First-principles data

- PdTa2Ge2 in C2/m: MACE-MPA-0 (machine-learned potential) (remark: without LO-TO splitting) ω$_{max}$(Γ) 252 cm-1
- monoclinic C$_{6}$H$_{2}$F$_{4}$ in #14, at 2 GPa: rVV10 (remark: without LO-TO splitting) ω$_{max}$(Γ) 3183 cm-1